DFT results

Calculations on monoclinic MgNa4Ge2S6 [C2, no. 5] with r²SCAN yield a magnitude of the Ge quadrupole coupling constant of 28.8 MHz and a highest pure quadrupole resonance frequency of germanium of 4.79 MHz.